HSE06 predicts that the point defect Mn_Cu (site 3 of 3) in Cu5Pt2Zn (space group Pbam) (1/20 substitution) (remark: doubtful: it includes the strain energy of another functional's geometry) has a substitution energy of -0.49 eV.